First-principles data

AgAlGeSe4 in I-4 | r2SCAN | length of lattice vector a: 5.852 Å | cell parameter along the c axis: 10.41 Å | mass per unit volume: 4.877 g cm⁻³ | mean NN distance: 2.423 Å | mean separation ⟨d⟩ between selenium and its 3 closest neighbors: 2.482 Å
B₃P₂Sb in #156, +0.5% equibiaxial strain in (0001) | r2SCAN | length of lattice vector a: 3.400 Å | cell parameter along the c axis: 8.311 Å | mass per unit volume: 4.314 g cm⁻³ | mean NN distance: 1.997 Å | minimum first-shell distance around P: 1.921 Å | distance from P to its farthest first-shell neighbor: 2.062 Å
SnInCu₁₀ in #12 | r2SCAN | length of lattice vector a: 7.742 Å | lattice parameter b: 7.700 Å | cell parameter along the c axis: 5.610 Å | mass per unit volume: 9.188 g cm⁻³ | mean NN distance: 2.546 Å | conventional unit-cell parameter β: 110.1 degrees
CsSiS₃ in #2, -0.75% axial strain in the [100] direction | r2SCAN | length of lattice vector a: 6.167 Å | lattice parameter b: 7.033 Å | cell parameter along the c axis: 7.812 Å | mass per unit volume: 3.016 g cm⁻³ | mean NN distance: 2.421 Å | minimum first-shell distance around S: 2.144 Å